Computed values

DFT (r2SCAN) run on MgCdHg2Te4 (R3m) finished: direction-averaged hole mass m_h (harmonic mean) = 0.089 m_e, Voigt–Reuss–Hill shear modulus = 13.86 GPa, Hill-averaged Young's modulus = 37.24 GPa, C11 = 62.76 GPa, C12 = 30.73 GPa
r2SCAN+D3(BJ) run on monoclinic bismuth disulfide (C2/m), +0.8% uniaxial strain parallel to [001] finished: direction-averaged hole mass m_h (harmonic mean) = 0.323 m_e, total energy per atom referenced to zero strain = 0.159 meV atom⁻¹, uniaxial stress σ (positive in tension) = 0.332 GPa
DFT (r2SCAN) run on GaInO3 (R3m) finished: direction-averaged hole mass m_h (harmonic mean) = 2.259 m_e
DFT (r2SCAN) run on hexagonal LuIn3C3 (P63/mmc) finished: direction-averaged hole mass m_h (harmonic mean) = 0.160 m_e, Voigt–Reuss–Hill shear modulus = 81.79 GPa, Hill-averaged Young's modulus = 201.1 GPa, C11 = 267.5 GPa, C12 = 96.83 GPa
rev-vdW-DF2 run on triclinic SnC2N2S2 (P-1) finished: direction-averaged hole mass m_h (harmonic mean) = 0.736 m_e
DFT (r2SCAN) run on monoclinic ordered Ga0.4Sc0.6N (C2/m) finished: direction-averaged hole mass m_h (harmonic mean) = 0.483 m_e
DFT (r2SCAN) run on α-cristobalite SiO2 (P41212), +4.5% shear strain between [001] and [100] (remark: doubtful: two programs disagree under PBEsol) finished: direction-averaged hole mass m_h (harmonic mean) = 1.925 m_e
DFT-PBEsol run on orthorhombic RbKS (Pnma) finished: direction-averaged hole mass m_h (harmonic mean) = 1.577 m_e, Voigt–Reuss–Hill shear modulus = 10.24 GPa, Hill-averaged Young's modulus = 26.31 GPa, Poisson's ratio (Hill) = 0.285, polycrystalline longitudinal sound velocity = 3.516 km s⁻¹
TASK run on tetragonal chromous oxide (P42/mmc), -1.6% (001) biaxial strain finished: direction-averaged hole mass m_h (harmonic mean) = 2.768 m_e, maximum local spin moment = 3.542 μ_B
DFT (r2SCAN) run on rhombohedral MgZnIn4Se8 (R3m) (remark: doubtful) finished: direction-averaged hole mass m_h (harmonic mean) = 0.691 m_e
DFT (r2SCAN) run on Sn3Zn2CdS3Se3 (Cm) finished: direction-averaged hole mass m_h (harmonic mean) = 0.489 m_e
hybrid DFT (HSE06) run on tetragonal Li2CdSiTe4 (I-42m) (remark: doubtful) finished: direction-averaged hole mass m_h (harmonic mean) = 0.436 m_e
DFT (r2SCAN) run on orthorhombic BeSnPAs (I212121) finished: direction-averaged hole mass m_h (harmonic mean) = 0.202 m_e
DFT-PBEsol run on tetragonal K5CuO2Te (P4/mmm) (remark: doubtful) finished: direction-averaged hole mass m_h (harmonic mean) = 2.698 m_e
DFT (r2SCAN) run on yttrium monoaluminate perovskite, +0.5% (001) biaxial strain finished: direction-averaged hole mass m_h (harmonic mean) = 1.194 m_e, total energy per atom referenced to zero strain = 0.502 meV atom⁻¹, mean in-plane stress (negative in compression) = 1.856 GPa
DFT (r2SCAN) run on orthorhombic Cu3BrI2 (Imm2) finished: direction-averaged hole mass m_h (harmonic mean) = 0.550 m_e, Voigt–Reuss–Hill shear modulus = 14.93 GPa, Hill-averaged Young's modulus = 40.37 GPa, Poisson's ratio (Hill) = 0.351, polycrystalline longitudinal sound velocity = 3.398 km s⁻¹
DFT (r2SCAN) run on tetragonal Sn2CdZnSe4 (I-42m) (remark: doubtful) finished: direction-averaged hole mass m_h (harmonic mean) = 0.531 m_e
DFT (r2SCAN) run on triclinic AcLaTl2Te3Se (P1) finished: direction-averaged hole mass m_h (harmonic mean) = 0.314 m_e, ΔE relative to the Pm configuration = -3.039 meV atom⁻¹
PBEsol+D3 run on tetragonal CaAg2SnSe4 (I-42m), lattice fixed to that of CaAg2SnS4 (remark: doubtful) finished: direction-averaged hole mass m_h (harmonic mean) = 0.392 m_e
WC run on vacancy-ordered double perovskite Cs2PtCl6 (Fm-3m), +0.8% uniaxial strain along [110] (remark: doubtful) finished: direction-averaged hole mass m_h (harmonic mean) = 3.228 m_e
DFT (LDA) run on rhombohedral CsZnAs3O6 (R3) (remark: doubtful) finished: direction-averaged hole mass m_h (harmonic mean) = 1.330 m_e
r2SCAN+rVV10 run on C2N2Te3 (Pnma), at 0.5 GPa (remark: doubtful) finished: direction-averaged hole mass m_h (harmonic mean) = 0.765 m_e
DFT-PBEsol run on rhombohedral nickelous oxide (R-3m) finished: direction-averaged hole mass m_h (harmonic mean) = 0.920 m_e, maximum local spin moment = 1.289 μ_B; vs measured: ordered moment = 1.8 μB (NaCl type, rhombohedrally distorted, for Ni); NiO (rocksalt, Fm-3m): hole mass = 6 m_e
DFT (LDA) run on monoclinic hafnium(IV) chloride (P2/c) (remark: doubtful) finished: direction-averaged hole mass m_h (harmonic mean) = 1.677 m_e
GLLB-SC run on rhombohedral Na2InBiI6 (R3) finished: direction-averaged hole mass m_h (harmonic mean) = 0.506 m_e
DFT (LDA) run on NaCaSb (F-43m) (remark: doubtful) finished: direction-averaged hole mass m_h (harmonic mean) = 1.974 m_e
DFT (LDA) run on C22H8S6 (P-1), at 1 GPa finished: direction-averaged hole mass m_h (harmonic mean) = 2.655 m_e
DFT (LDA) run on C4H3N3 (Pc) (remark: doubtful) finished: direction-averaged hole mass m_h (harmonic mean) = 4.923 m_e
r2SCAN+rVV10 run on tetragonal C5H12Se4 (I-4) (remark: doubtful) finished: direction-averaged hole mass m_h (harmonic mean) = 4.130 m_e
GLLB-SC run on N2O (Pnma), at 8 GPa (remark: doubtful) finished: direction-averaged hole mass m_h (harmonic mean) = 3.756 m_e
DFT (r2SCAN) run on monoclinic Sr3WS6 (C2/m) (remark: doubtful) finished: direction-averaged hole mass m_h (harmonic mean) = 0.524 m_e
DFT-PBEsol run on monoclinic SrMg5Te6 (C2/m) finished: direction-averaged hole mass m_h (harmonic mean) = 0.332 m_e